Relaxed structures from a DFT study of atomic F adsorbed on Si-terminated TaSi2(10-12) precovered with 2.6 SiCl per nm²

They can include metastable forms and reference structures, such as a clean host or a free molecule. Learned potentials proposed many of the starting structures, and made any amorphous part.

A slab (Cl4FSi64Ta27), relaxed in rev-vdW-DF2 with the first 45 atoms held:
96
Lattice="14.3049 0 0 -4.6427 10.6756 0 0 0 25" pbc="T T F"
Si 10.787 1.638 6
Si 6.519 2.264 6.038
Si -0.298 5.197 6
Si 9.74 5.822 6.038
Si 2.923 8.755 6
Si -1.344 9.381 6.038
Si 13.721 0.529 6.488
Si 2.636 4.087 6.488
Si 5.857 7.646 6.488
Ta 8.317 0.564 6.88
Si 4.068 1.101 6.86
Ta 11.538 4.123 6.88
Si 7.289 4.66 6.86
Ta 0.454 7.681 6.88
Si 10.509 8.218 6.86
Ta 0.257 3.004 7.31
Ta 3.478 6.563 7.31
Ta 6.698 10.121 7.31
Ta 1.67 0.107 7.74
Ta 4.891 3.665 7.74
Ta 8.112 7.224 7.74
Si 9.069 3.049 7.759
Si -2.015 6.607 7.759
Si 1.205 10.166 7.759
Si 12.182 1.921 8.132
Si 1.098 5.48 8.132
Si 4.319 9.038 8.132
Si 6.761 2.045 8.581
Si 2.493 2.671 8.62
Si 9.981 5.604 8.581
Si 5.714 6.229 8.62
Si -1.103 9.162 8.581
Si 8.935 9.788 8.62
Si 9.695 0.936 9.069
Si -1.389 4.494 9.069
Si 1.831 8.053 9.069
Si 0.042 1.508 9.442
Si 3.263 5.067 9.442
Si 6.483 8.625 9.442
Ta 4.291 0.971 9.461
Ta 7.512 4.53 9.461
Ta 10.733 8.088 9.461
Ta 10.536 3.411 9.891
Ta -0.548 6.97 9.891
Ta 2.672 10.528 9.891
Ta 11.945 0.502 10.338
Si 5.052 3.454 10.304
Ta 0.866 4.056 10.32
Si 8.265 7.016 10.303
Ta 4.083 7.616 10.346
Si -2.808 10.582 10.319
Si 8.194 2.31 10.701
Si 11.414 5.862 10.697
Si 0.318 9.434 10.689
Si 9.199 9.585 11.15
Si 2.766 2.484 11.187
Si 12.771 3.068 11.177
Si 6.001 6.047 11.186
Si 1.684 6.611 11.158
Si 4.891 10.188 11.176
Si -2.215 8.439 11.636
Si 5.654 1.311 11.699
Si 8.879 4.893 11.693
Ta 0.329 1.421 12.035
Ta 3.553 5.005 12.011
Ta 6.744 8.568 11.989
Si 10.372 1.937 12.203
Si -0.73 5.492 12.181
Si 2.473 9.044 12.171
Ta 3.298 0.216 12.439
Ta 6.457 3.786 12.412
Ta 9.697 7.359 12.404
Ta 7.894 0.859 12.831
Ta 0.027 8.027 12.822
Ta 11.129 4.454 12.851
Si 12.224 0.363 13.002
Si 1.164 3.98 12.971
Si 4.305 7.467 13.031
Si 4.199 2.655 13.257
Si 7.439 6.281 13.285
Si -3.802 9.784 13.34
Si 8.734 3.199 13.523
Si 12.843 2.675 13.61
Si 1.804 6.332 13.602
Si -2.301 6.853 13.616
Si 4.936 9.761 13.611
Si 1.022 10.426 13.658
Si 2.033 1.962 14.032
Si 5.332 5.535 14.056
Si 8.355 8.956 14.057
Si -1.786 9.105 14.484
F 9.688 4.018 14.689
Cl 1.516 1.879 16.044
Cl 4.771 5.267 16.044
Cl 7.843 8.823 16.067
Cl -1.447 9.35 16.516

A slab (Cl4FSi64Ta27), relaxed in rev-vdW-DF2 with the first 45 atoms held:
96
Lattice="14.3049 0 0 -4.6427 10.6756 0 0 0 25" pbc="T T F"
Si 10.787 1.638 6
Si 6.519 2.264 6.038
Si -0.298 5.197 6
Si 9.74 5.822 6.038
Si 2.923 8.755 6
Si -1.344 9.381 6.038
Si 13.721 0.529 6.488
Si 2.636 4.087 6.488
Si 5.857 7.646 6.488
Ta 8.317 0.564 6.88
Si 4.068 1.101 6.86
Ta 11.538 4.123 6.88
Si 7.289 4.66 6.86
Ta 0.454 7.681 6.88
Si 10.509 8.218 6.86
Ta 0.257 3.004 7.31
Ta 3.478 6.563 7.31
Ta 6.698 10.121 7.31
Ta 1.67 0.107 7.74
Ta 4.891 3.665 7.74
Ta 8.112 7.224 7.74
Si 9.069 3.049 7.759
Si -2.015 6.607 7.759
Si 1.205 10.166 7.759
Si 12.182 1.921 8.132
Si 1.098 5.48 8.132
Si 4.319 9.038 8.132
Si 6.761 2.045 8.581
Si 2.493 2.671 8.62
Si 9.981 5.604 8.581
Si 5.714 6.229 8.62
Si -1.103 9.162 8.581
Si 8.935 9.788 8.62
Si 9.695 0.936 9.069
Si -1.389 4.494 9.069
Si 1.831 8.053 9.069
Si 0.042 1.508 9.442
Si 3.263 5.067 9.442
Si 6.483 8.625 9.442
Ta 4.291 0.971 9.461
Ta 7.512 4.53 9.461
Ta 10.733 8.088 9.461
Ta 10.536 3.411 9.891
Ta -0.548 6.97 9.891
Ta 2.672 10.528 9.891
Ta 11.954 0.512 10.331
Si 5.052 3.441 10.303
Ta 0.879 4.075 10.334
Si 8.261 7.012 10.309
Ta 4.071 7.625 10.285
Si -2.805 10.581 10.331
Si 8.174 2.316 10.695
Si 11.416 5.864 10.695
Si 0.316 9.438 10.689
Si 1.694 6.62 11.139
Si 2.751 2.472 11.18
Si 12.786 3.078 11.182
Si 5.912 6.011 11.201
Si 9.201 9.578 11.164
Si 4.911 10.176 11.153
Si 8.868 4.909 11.641
Si -2.2 8.437 11.639
Si 5.651 1.322 11.722
Ta 0.307 1.412 12.032
Ta 3.52 5 11.996
Ta 6.74 8.506 12.075
Si 10.394 1.923 12.194
Si -0.704 5.465 12.218
Si 2.517 9.035 12.182
Ta 6.52 3.793 12.375
Ta 9.715 7.334 12.423
Ta 3.325 0.227 12.451
Ta 7.907 0.904 12.841
Ta 11.117 4.469 12.848
Ta 0.071 8.034 12.815
Si 4.29 7.437 12.928
Si 12.195 0.329 12.984
Si 1.199 4.046 12.977
Si 4.155 2.727 13.222
Si 7.275 6.221 13.279
Si -3.754 9.815 13.342
Si 12.765 2.626 13.627
Si 8.822 3.284 13.564
Si -2.237 6.843 13.621
Si 4.942 9.812 13.578
Si 1.069 10.393 13.672
Si 1.895 6.389 13.765
Si 1.947 1.938 14.018
Si 8.428 8.949 14.073
Si 9.335 5.644 14.47
Si -1.753 9.085 14.499
F 2.283 6.127 15.328
Cl 1.503 1.894 16.044
Cl 7.944 8.971 16.091
Cl 9.554 5.808 16.522
Cl -1.459 9.343 16.533

A slab (Cl4FSi64Ta27), relaxed in rev-vdW-DF2 with the first 45 atoms held:
96
Lattice="14.3049 0 0 -4.6427 10.6756 0 0 0 25" pbc="T T F"
Si 10.787 1.638 6
Si 6.519 2.264 6.038
Si -0.298 5.197 6
Si 9.74 5.822 6.038
Si 2.923 8.755 6
Si -1.344 9.381 6.038
Si 13.721 0.529 6.488
Si 2.636 4.087 6.488
Si 5.857 7.646 6.488
Ta 8.317 0.564 6.88
Si 4.068 1.101 6.86
Ta 11.538 4.123 6.88
Si 7.289 4.66 6.86
Ta 0.454 7.681 6.88
Si 10.509 8.218 6.86
Ta 0.257 3.004 7.31
Ta 3.478 6.563 7.31
Ta 6.698 10.121 7.31
Ta 1.67 0.107 7.74
Ta 4.891 3.665 7.74
Ta 8.112 7.224 7.74
Si 9.069 3.049 7.759
Si -2.015 6.607 7.759
Si 1.205 10.166 7.759
Si 12.182 1.921 8.132
Si 1.098 5.48 8.132
Si 4.319 9.038 8.132
Si 6.761 2.045 8.581
Si 2.493 2.671 8.62
Si 9.981 5.604 8.581
Si 5.714 6.229 8.62
Si -1.103 9.162 8.581
Si 8.935 9.788 8.62
Si 9.695 0.936 9.069
Si -1.389 4.494 9.069
Si 1.831 8.053 9.069
Si 0.042 1.508 9.442
Si 3.263 5.067 9.442
Si 6.483 8.625 9.442
Ta 4.291 0.971 9.461
Ta 7.512 4.53 9.461
Ta 10.733 8.088 9.461
Ta 10.536 3.411 9.891
Ta -0.548 6.97 9.891
Ta 2.672 10.528 9.891
Ta 11.947 0.507 10.329
Si 5.056 3.469 10.312
Ta 0.864 4.06 10.341
Si 8.277 7.021 10.317
Ta 4.088 7.611 10.325
Si -2.817 10.564 10.307
Si 8.184 2.32 10.688
Si 11.397 5.884 10.683
Si 0.326 9.418 10.693
Si 2.765 2.471 11.154
Si 12.769 3.088 11.155
Si 5.997 6.045 11.191
Si 1.682 6.62 11.179
Si 9.204 9.599 11.188
Si 4.912 10.188 11.168
Si 5.657 1.318 11.631
Si 8.882 4.872 11.698
Si -2.215 8.431 11.71
Ta 0.318 1.462 12.027
Ta 3.544 4.977 12.046
Ta 6.755 8.559 12.018
Si 10.339 1.902 12.209
Si -0.747 5.509 12.169
Si 2.514 9.058 12.205
Ta 3.247 0.231 12.408
Ta 6.522 3.775 12.437
Ta 9.714 7.345 12.423
Ta 7.901 0.909 12.82
Ta 11.141 4.47 12.793
Ta 0.032 8.01 12.834
Si 12.277 0.493 12.954
Si 1.02 3.906 13.024
Si 4.356 7.495 12.963
Si 4.165 2.663 13.312
Si 7.444 6.224 13.263
Si -3.658 9.765 13.262
Si 1.697 6.219 13.613
Si -2.212 6.844 13.64
Si 4.945 9.805 13.613
Si 0.924 10.408 13.595
Si 8.924 3.325 13.666
Si 12.923 2.856 13.775
Si 5.288 5.516 14.036
Si 8.463 9.139 14.014
Si 2.072 1.93 14.073
Si 6.163 1.992 14.489
F 13.169 2.551 15.36
Cl 4.759 5.444 16.043
Cl 7.968 8.949 16.021
Cl 1.773 1.668 16.102
Cl 6.447 2.253 16.523

A slab (Cl4FSi64Ta27), relaxed in rev-vdW-DF2 with the first 45 atoms held:
96
Lattice="14.3049 0 0 -4.6427 10.6756 0 0 0 25" pbc="T T F"
Si 10.787 1.638 6
Si 6.519 2.264 6.038
Si -0.298 5.197 6
Si 9.74 5.822 6.038
Si 2.923 8.755 6
Si -1.344 9.381 6.038
Si 13.721 0.529 6.488
Si 2.636 4.087 6.488
Si 5.857 7.646 6.488
Ta 8.317 0.564 6.88
Si 4.068 1.101 6.86
Ta 11.538 4.123 6.88
Si 7.289 4.66 6.86
Ta 0.454 7.681 6.88
Si 10.509 8.218 6.86
Ta 0.257 3.004 7.31
Ta 3.478 6.563 7.31
Ta 6.698 10.121 7.31
Ta 1.67 0.107 7.74
Ta 4.891 3.665 7.74
Ta 8.112 7.224 7.74
Si 9.069 3.049 7.759
Si -2.015 6.607 7.759
Si 1.205 10.166 7.759
Si 12.182 1.921 8.132
Si 1.098 5.48 8.132
Si 4.319 9.038 8.132
Si 6.761 2.045 8.581
Si 2.493 2.671 8.62
Si 9.981 5.604 8.581
Si 5.714 6.229 8.62
Si -1.103 9.162 8.581
Si 8.935 9.788 8.62
Si 9.695 0.936 9.069
Si -1.389 4.494 9.069
Si 1.831 8.053 9.069
Si 0.042 1.508 9.442
Si 3.263 5.067 9.442
Si 6.483 8.625 9.442
Ta 4.291 0.971 9.461
Ta 7.512 4.53 9.461
Ta 10.733 8.088 9.461
Ta 10.536 3.411 9.891
Ta -0.548 6.97 9.891
Ta 2.672 10.528 9.891
Ta 11.962 0.504 10.337
Si 5.032 3.452 10.309
Ta 0.851 4.076 10.286
Si 8.284 7.021 10.331
Ta 4.092 7.625 10.332
Si -2.814 10.56 10.306
Si 8.195 2.303 10.694
Si 11.415 5.876 10.685
Si 0.304 9.444 10.686
Si 2.686 2.453 11.213
Si 12.768 3.062 11.156
Si 5.976 6.017 11.166
Si 1.698 6.627 11.153
Si 9.197 9.583 11.18
Si 4.918 10.185 11.18
Si 5.65 1.344 11.643
Si 8.878 4.875 11.641
Si -2.208 8.443 11.726
Ta 0.298 1.439 11.994
Ta 6.745 8.524 12.033
Ta 3.517 4.954 12.091
Si 10.389 1.929 12.22
Si -0.703 5.471 12.192
Si 2.522 9.034 12.177
Ta 3.304 0.232 12.38
Ta 6.496 3.767 12.403
Ta 9.77 7.337 12.458
Ta 7.902 0.901 12.844
Ta 11.136 4.507 12.827
Ta 0.068 8.014 12.795
Si 1.098 3.905 12.912
Si 12.265 0.427 12.986
Si 4.277 7.426 12.997
Si -3.701 9.848 13.216
Si 4.077 2.66 13.277
Si 7.311 6.258 13.343
Si 12.9 2.79 13.602
Si 8.82 3.281 13.634
Si 4.891 9.721 13.62
Si 0.971 10.377 13.561
Si -2.117 6.863 13.673
Si 1.75 6.306 13.764
Si 8.407 9.04 14.024
Si 5.24 5.348 14.089
Si 6.141 2.078 14.464
Si 9.275 5.508 14.507
F 1.961 5.963 15.343
Cl 7.951 8.992 16.05
Cl 4.939 5.393 16.131
Cl 6.35 2.204 16.519
Cl 9.648 5.774 16.528

A slab (Cl4FSi64Ta27), relaxed in rev-vdW-DF2 with the first 45 atoms held:
96
Lattice="14.3049 0 0 -4.6427 10.6756 0 0 0 25" pbc="T T F"
Si 10.787 1.638 6
Si 6.519 2.264 6.038
Si -0.298 5.197 6
Si 9.74 5.822 6.038
Si 2.923 8.755 6
Si -1.344 9.381 6.038
Si 13.721 0.529 6.488
Si 2.636 4.087 6.488
Si 5.857 7.646 6.488
Ta 8.317 0.564 6.88
Si 4.068 1.101 6.86
Ta 11.538 4.123 6.88
Si 7.289 4.66 6.86
Ta 0.454 7.681 6.88
Si 10.509 8.218 6.86
Ta 0.257 3.004 7.31
Ta 3.478 6.563 7.31
Ta 6.698 10.121 7.31
Ta 1.67 0.107 7.74
Ta 4.891 3.665 7.74
Ta 8.112 7.224 7.74
Si 9.069 3.049 7.759
Si -2.015 6.607 7.759
Si 1.205 10.166 7.759
Si 12.182 1.921 8.132
Si 1.098 5.48 8.132
Si 4.319 9.038 8.132
Si 6.761 2.045 8.581
Si 2.493 2.671 8.62
Si 9.981 5.604 8.581
Si 5.714 6.229 8.62
Si -1.103 9.162 8.581
Si 8.935 9.788 8.62
Si 9.695 0.936 9.069
Si -1.389 4.494 9.069
Si 1.831 8.053 9.069
Si 0.042 1.508 9.442
Si 3.263 5.067 9.442
Si 6.483 8.625 9.442
Ta 4.291 0.971 9.461
Ta 7.512 4.53 9.461
Ta 10.733 8.088 9.461
Ta 10.536 3.411 9.891
Ta -0.548 6.97 9.891
Ta 2.672 10.528 9.891
Ta 11.932 0.509 10.29
Si 5.051 3.458 10.326
Ta 0.868 4.07 10.329
Si 8.263 7.01 10.299
Ta 4.096 7.62 10.335
Si -2.824 10.568 10.305
Si 8.199 2.307 10.691
Si 11.401 5.877 10.7
Si 0.325 9.421 10.696
Si 12.777 3.063 11.148
Si 2.752 2.46 11.164
Si 5.984 6.034 11.17
Si 1.696 6.626 11.173
Si 9.132 9.567 11.186
Si 4.904 10.168 11.167
Si 5.642 1.319 11.649
Si -2.215 8.465 11.639
Si 8.895 4.904 11.694
Ta 3.529 4.97 12.026
Ta 6.739 8.552 11.999
Ta 0.295 1.385 12.065
Si 10.426 1.911 12.191
Si -0.703 5.471 12.177
Si 2.511 9.035 12.192
Ta 3.25 0.218 12.422
Ta 6.522 3.791 12.44
Ta 9.742 7.358 12.368
Ta 7.898 0.897 12.824
Ta 0.031 8.02 12.846
Si 12.199 0.273 12.946
Ta 11.147 4.462 12.855
Si 1.125 3.91 12.995
Si 4.374 7.497 12.99
Si 7.378 6.307 13.223
Si -3.826 9.773 13.265
Si 4.066 2.709 13.366
Si 8.809 3.193 13.506
Si 12.826 2.67 13.567
Si 1.718 6.215 13.619
Si -2.263 6.854 13.574
Si 4.963 9.818 13.615
Si 0.942 10.4 13.632
Si 5.203 5.463 14.031
Si 1.948 1.836 14.08
Si 6.042 1.957 14.506
Si -1.763 9.204 14.469
F 9.717 4.007 14.706
Cl 1.442 1.828 16.095
Cl 4.739 5.419 16.057
Cl 6.483 2.24 16.516
Cl -1.548 9.354 16.526

A slab (Cl4Si64Ta27), relaxed in rev-vdW-DF2 with the first 45 atoms held:
95
Lattice="14.3049 0 0 -4.6427 10.6756 0 0 0 25" pbc="T T F"
Si 10.787 1.638 6
Si 6.519 2.264 6.038
Si -0.298 5.197 6
Si 9.74 5.822 6.038
Si 2.923 8.755 6
Si -1.344 9.381 6.038
Si 13.721 0.529 6.488
Si 2.636 4.087 6.488
Si 5.857 7.646 6.488
Ta 8.317 0.564 6.88
Si 4.068 1.101 6.86
Ta 11.538 4.123 6.88
Si 7.289 4.66 6.86
Ta 0.454 7.681 6.88
Si 10.509 8.218 6.86
Ta 0.257 3.004 7.31
Ta 3.478 6.563 7.31
Ta 6.698 10.121 7.31
Ta 1.67 0.107 7.74
Ta 4.891 3.665 7.74
Ta 8.112 7.224 7.74
Si 9.069 3.049 7.759
Si -2.015 6.607 7.759
Si 1.205 10.166 7.759
Si 12.182 1.921 8.132
Si 1.098 5.48 8.132
Si 4.319 9.038 8.132
Si 6.761 2.045 8.581
Si 2.493 2.671 8.62
Si 9.981 5.604 8.581
Si 5.714 6.229 8.62
Si -1.103 9.162 8.581
Si 8.935 9.788 8.62
Si 9.695 0.936 9.069
Si -1.389 4.494 9.069
Si 1.831 8.053 9.069
Si 0.042 1.508 9.442
Si 3.263 5.067 9.442
Si 6.483 8.625 9.442
Ta 4.291 0.971 9.461
Ta 7.512 4.53 9.461
Ta 10.733 8.088 9.461
Ta 10.536 3.411 9.891
Ta -0.548 6.97 9.891
Ta 2.672 10.528 9.891
Ta 11.954 0.512 10.329
Si 5.05 3.444 10.302
Ta 0.878 4.066 10.336
Si 8.256 7.009 10.304
Ta 4.068 7.628 10.289
Si -2.803 10.579 10.333
Si 8.177 2.318 10.694
Si 11.412 5.864 10.696
Si 0.328 9.436 10.685
Si 2.757 2.466 11.174
Si 12.782 3.073 11.178
Si 5.909 6.005 11.199
Si 1.684 6.621 11.162
Si 9.199 9.58 11.165
Si 4.914 10.18 11.152
Si 8.872 4.909 11.64
Si -2.213 8.437 11.644
Si 5.657 1.325 11.713
Ta 0.308 1.414 12.026
Ta 3.515 4.995 12
Ta 6.738 8.502 12.066
Si 10.4 1.918 12.2
Si -0.702 5.496 12.207
Si 2.531 9.035 12.19
Ta 6.527 3.788 12.374
Ta 9.698 7.337 12.412
Ta 3.335 0.222 12.452
Ta 7.914 0.906 12.84
Ta 0.044 8.065 12.828
Ta 11.123 4.469 12.85
Si 4.323 7.412 12.939
Si 12.207 0.334 12.991
Si 1.166 3.959 12.983
Si 4.168 2.729 13.212
Si 7.277 6.21 13.274
Si -3.81 9.834 13.375
Si 12.786 2.638 13.622
Si 8.832 3.289 13.561
Si 1.756 6.304 13.609
Si -2.277 6.848 13.637
Si 4.934 9.795 13.575
Si 1.081 10.423 13.655
Si 1.975 1.903 14.022
Si 8.393 8.929 14.082
Si 9.363 5.669 14.466
Si -1.837 9.078 14.503
Cl 1.524 1.885 16.051
Cl 7.885 8.929 16.096
Cl 9.561 5.812 16.524
Cl -1.45 9.343 16.526
